Computed values

formula & system & method & remark & result \\
\hline
V_O in amorphous Ga-Sn-O (Ga:Sn = 1:1 at. ratio) & n = 12 electron-trap sites, E_F = E_CBM & r²SCAN & a learned potential made the glass; not checked against measurements & share of sites whose stable charge is +2 75 %; share of sites whose stable charge is 0 25 % \\
V_O defect in amorphous In-Ga-Zn oxide, In/Ga/Zn = 2/3/1 & n = 32 electron-trap sites, E_F = E_CBM & DD-PBE0 & a learned potential made the glass; not checked against measurements & share of sites whose stable charge is +2 19 % \\
an O vacancy in amorphous In-Sn oxide (In:Sn = 9:1) & 20 sampled sites that can trap electrons, Fermi level at the conduction band minimum & HSE & a learned potential made the glass; not checked against measurements & share of sites whose stable charge is +2 100 % \\